Simulation summary

r2SCAN + defect scattering theory gives Co_{Si} in nickel disilicide (NiSi2) (Fm-3m) (remark: not checked against measurements; the real crystal may never be dilute in its defects; may not be converged with the cell's size; its electronic state is unsure) a residual resistivity increase per at.% of defects, dilute limit of 23.0 μΩ cm per at.%.